[HSE12s] Sn₂Ge₂SeS₅ (space group P2₁, no. 4) (remark: doubtful: it includes the strain energy of another functional's geometry): ΔE_mix vs. P21/c SnGeSe₃ and P21/c SnGeS₃ = 1.215 meV atom⁻¹
[LAK] VCr₅ (space group Cmmm, no. 65), neutral Vac(Cr) (next to 4 Cr and 4 V), supercell size: 24 atoms, chemical potential limit: V-rich (remark: doubtful: it includes the strain energy of another functional's geometry): E_form = 3.00 eV
[DFT (PBEsol)] Hf₃TiAs₄ (space group P3m1, no. 156), (112̄0)-oriented surface, 9.3-Å-thick slab: electronic density of states near the Fermi level (within about 0.2 eV) = 0.589 states/eV per atom
[optPBE-vdW] TlCu3Se2, (100) film, about 14 Å thick: electron affinity (EA) = 3.99 eV
[r2SCAN meta-GGA] Mg₂AuGa₂ (space group C2/m, no. 12), Ag(Mg) (9-fold site), 1-in-12 replacement: length of lattice vector a = 9.991 Å, unit cell dimension b = 3.536 Å, c lattice constant = 11.18 Å, average bond length at the dopant site (9 nearest neighbors) = 2.959 Å, relative variation of the volume per atom = -0.710 %
[HSE06 hybrid DFT] Mg₃Zn₄O₇ (space group C2/m, no. 12), neutral V(Zn) (site 1 of 2), 42-atom cell, μ_i = μ_i(pure element) (remark: doubtful: it includes the strain energy of another functional's geometry): E_form = 6.35 eV
[MS1] LuTaO₄ (space group C2/m, no. 12), (110)-oriented surface, 11.3-Å-thick slab: IP = 6.64 eV
[HISS] Ti₂NiSi₂ (space group P4/mbm, no. 127): cell volume per atom = 13.4 Å^3/atom
[HSE06 hybrid DFT] Sc₂Te₃ (space group P2₁/m, no. 11), (010)-oriented surface, 8.1-Å-thick slab: IP = 5.94 eV
[DFT (PBEsol)] IrB (space group P4/nmm, no. 129): cell volume per atom = 10.5 Å^3/atom
[rVV10] Hf₃V₂Se₉Te (space group P3m1, no. 156), Nb(V) (next to 6 Se), 1-in-6 replacement: electronic density of states near the Fermi level (within about 0.4 eV) = 0.397 states/eV per atom, spin polarisation of the electronic states near the Fermi level = 59.33 %, net spin magnetic moment per cell = 6.422 μ_B, max. atomic spin moment m_s = 1.524 μ_B
[HSE06 hybrid DFT] Li₃LuBr₆ (space group C2, no. 5): calculated largest eigenvalue gap in the neighborhood of the Fermi level = 5.839 eV, calculated HOMO-LUMO gap = 5.839 eV
[rVV10] SnGeO₃ (space group R3̄, no. 148) (remark: doubtful: differences from other cells or methods may come from unequal k-meshes, smearings or other settings): electron band mass = 0.90 m_0
[HSE06 hybrid DFT] La4GeSb (space group P21/m): calculated energy band gap = 0.00 eV
[DFT-LDA] CoPS (space group Pmn2₁, no. 31), (010)-oriented surface, 4.4-Å-thick slab (remark: doubtful): electron work function = 5.44 eV
[DFT (PBEsol)] TaW₂Mo₄ (space group Cm, no. 8), (010)-oriented surface, 7.9-Å-thick slab: electron work function = 4.24 eV